Simulation summary

rev-vdW-DF2 run on ring opening of adsorbed cyclo[C(C)CCHCHCHCH] to CCHCHCHCHCC* on Mo(110) (remark: not checked against measurements) finished: energy change of the surface reaction, each species adsorbed on its own = -0.69 eV
ωB97M-V/SMD//B3LYP-D4 with no outer waters run on [Mn(C₂H₃O₂)(H₂O)₄]⁺ in aqueous solution, distorted octahedral, sextet, ligand bound by 2 carboxyl O; ligand, in any protonation state: acetate finished: q_IAO(Mn) = 1.46 e, intrinsic atomic orbital charge on the acetate ligand = -0.80 e, mean net charge per inner-sphere water molecule in the intrinsic atomic orbital basis = 0.09 e, IAO partial charge of the most positively charged hydrogen atom = 0.437 e, unpaired spin population on the Mn atom = 4.81
HSE06-D3(BJ)//r2SCAN+rVV10 run on clean Ge(001)-2x1, reaction SiH4(g) → SiH3* + H* (dissociative adsorption; SiH3 goes to the Ge atom and H to the Ga atom) at the two atoms of one dimer (bare Ge and bare Ga), 2.56 nm² cell (remark: r2SCAN+rVV10 missed its lab check on barriers) finished: activation energy from the adsorbed state = 0.78 eV, ΔETS with reactants at infinite separation as reference = 0.35 eV, ΔE‡_rev = 1.42 eV, energetic span of the reaction path (largest rise from any state to a later one) = 0.78 eV
DD-PBE0 on HSE06 geometries run on bixbyite In₂O₃ (#206), N(O)–Si(In), charge +3, spin 1/2, on the In site with 6 O at a mean 2.19 Å, about C1 symmetry, nucleus: In with 6 O at 2.12 to 2.31 Å, 3.21 Å from the atom with the most spin finished: e²Qq/h of ¹¹⁵In = 174 MHz, Voronoi spin population of the atom = 0.008 electrons
r2SCAN+rVV10 run on wurtzite AlN co-doped with Ca (8.33% of cation sites) and Zr (8.33% of cation sites), (0001) film at +2% biaxial strain, one quasi-random Al40Ca4Zr4N48 cell finished: mean Born effective charge of Al, ⊥ c = 2.59 e, mean Born effective charge of aluminum parallel to the c axis = 2.75 e, mean Born effective charge of Ca, ⊥ c = 2.12 e, mean Born effective charge of calcium parallel to the c axis = 2.35 e, mean Born effective charge of Zr, ⊥ c = 3.80 e, mean Born effective charge of zirconium parallel to the c axis = 4.32 e
r2SCAN with HSE06 band edges run on diamond-cubic Ge (Fd-3m), interstitial K, with the pure elements as reservoirs (remark: an unsure finite-size correction; a lower state may be missing; not checked against measurements) finished: formation energy with the Fermi level at midgap = 3.05 eV, thermodynamically stable charge state at EF = E_VBM + Eg/2 = 1 e
r2SCAN+rVV10 run on amorphous SiO₂ (4.1 OH/nm²), etch step (*O)2Si(OH)2 + HF(g) + H2O(g) → (*O)2SiF(OH) + H2O(g) + H2O(g) (HF replacing OH, with H2O as the proton's relay), at a site where one Si atom starts bonded to O at 1.60, O at 1.63, O at 1.64, O at 1.64 Å, 1.45 nm² cell (remark: not checked against measurements; one patch of a glass that a learned potential made; one site of one small amorphous model; the surface is metastable, as it has a lower form) finished: coadsorption energy of the two molecules before reaction (negative = bound) = -1.41 eV, reaction energy from the separated reactants to the separated products = -0.24 eV, minimum ΔE_rxn over the sites sampled (separated reactants → separated products) = -0.31 eV, reaction energy before product desorption, relative to the separated reactants = -1.19 eV, E_des of both gaseous products = 0.95 eV
HSE06 ΔSCF on r2SCAN geometries run on monoclinic Ga₂O₃, Al(Ga)–Oᵢ, charge -2, on the Ga site with 6 O at 1.94 to 2.08 Å, atom: Ga with 5 O at 1.85 to 2.06 Å, 2.1 Å from the defect (remark: such values missed their lab check, which had only other elements) finished: Ga 2p BE shift referenced to the same crystallographic site in the pristine host = -1.04 eV, Ga 2p core-level binding energy shift relative to the average over Ga sites in the perfect crystal = -0.99 eV
PBE0-D3(BJ) run on gaseous GeMe3(OiPr) finished: shortest Ge-C bond length (center to ligand) = 1.935 Å, longest Ge-C bond length, centre to ligand = 1.946 Å, Ge-O bond length (central atom to ligand) = 1.789 Å, q(Ge) of the central atom, IAO = 1.21 e, QTAIM charge on the central Ge = 1.83 e
r2SCAN ΔSCF on r2SCAN+rVV10 geometries run on clean RuAl(110) surface, Si atom (in SiH; bonded to H, and to 2 Ru of the surface) of reacted SiH2 (split into SiH (on Ru) and H (on Ru)), coverage 1.00 per nm² (remark: not checked against measurements; other products may be lower) finished: Si 2p3/2 CLS relative to Si coordinated to 2 H in an isolated SiH₂ molecule, with the pre-adsorption surface work function added = -4.37 eV, Si 2p3/2 binding-energy shift excluding final-state relaxation, with the pre-adsorption surface work function added (reference: Si bonded to 2 H in gas-phase SiH₂) = 0.10 eV, final-state (FS) term of the Si 2p3/2 CLS (ref. Si bound to 2 H in SiH₂ gas, adsorbate-free surface WF added) = -4.47 eV
HSE06 (relaxed in HSE06) run on a-InGaZnO (In:Ga:Zn = 2:2:1) with one O atom replaced by N, at an O site originally bonded to Ga at 1.82 Å, Ga at 1.86 Å, Zn at 1.95 Å (remark: a learned potential made the glass; not checked against measurements, and a related check on crystals missed; one site in one model) finished: charge-state transition level (+/0) under the CBM = 0.97 eV, charge-state transition level (0/−) under the CBM = 0.17 eV, charge-state transition level (+/−) referenced to the VBM = 1.94 eV, charge-state transition level (+/0) referenced to the VBM = 1.54 eV, charge-state transition level (0/−) referenced to the VBM = 2.34 eV
transition-state theory on HSE06-D3(BJ)//r2SCAN+rVV10 run on OH-terminated amorphous HfO₂ (6.7 OH nm⁻²), reaction O-H* + Hf(NMe2)4 → O-Hf(NMe2)3* + HNMe2 (Hf(NMe2)4 = tetrakis(dimethylamido)hafnium) at a full inhibitor layer of ethanethiol (bound by EtSH + OH* → C2H5S* + H2O; 3.3 per nm²), less one molecule per cell,, 1.19 nm² cell, gas at 10 Pa (remark: not checked against measurements; an unconfirmed saddle; one patch of a glass that a learned potential made; the separated products may be too high; with estimated vibrations) finished: log10(net TOF / s⁻¹) at 150 °C, without competing reactions = 4.1, log10(net TOF / s⁻¹) at 250 °C, without competing reactions = 4.1, log10(net TOF / s⁻¹) at 350 °C, without competing reactions = 4.0